Calculated properties

With r2SCAN+rVV10, we obtain for neutral interstitial helium in tetragonal Y₃Si₂ [P4/mbm, tetragonal] (Y-rich limit, 30-atom supercell) a formation enthalpy of 1.79 eV.
Calculations on the monoclinic Ge₃SiC₄(0 1 0) surface [Cm, monoclinic] (slab thickness = 9.8 Å) with DFT (r2SCAN) yield a WF of 4.87 eV.
With DFT-PBEsol, we obtain for a hafnium-for-yttrium substitution in monoclinic YP₅ [P2₁/m, monoclinic] (substitution level 1/6) a calculated ε(lowest unoccupied) − ε(highest occupied) of 0.000 eV.
Calculations on a lithium-for-platinum substitution in Cu3Au-type PtNi₃ (substitution level 1/8) with DFT (r2SCAN) yield a density of states within about 0.4 eV of the Fermi energy of 1.009 states/eV per atom, a spin polarization P close to the Fermi level of -66.64 %, a total spin moment ms of the cell of 20.89 μB and a maximum local spin moment of 0.804 μB.
With DFT-PBEsol, we obtain for BaTaSbO6 [P312] a static εr of 13.3.
With HSE12s, we obtain for the orthorhombic Cu₅Zn₆(0 0 1) surface [Immm, orthorhombic] (slab thickness = 11.3 Å) a calculated band gap Eg of 0.00 eV.
With BEEF-vdW, we obtain for Mg8Cd8S4AsTe11 [C2] a calculated largest eigenvalue gap in the neighborhood of the Fermi level of 1.119 eV and a calculated ε(lowest unoccupied) − ε(highest occupied) of 0.077 eV.
Calculations on a zirconium-for-titanium substitution in monoclinic Ti₂Ni₃Si₄ [P2₁/c, monoclinic] (substitution level 1/8) with DFT (r2SCAN) yield a lattice constant a of 7.158 Å, a unit-cell parameter b of 6.683 Å, a lattice parameter c of 5.049 Å, an average bond length at the dopant site (18 nearest neighbors) of 2.931 Å and a change in cell volume per atom of 1.172 %.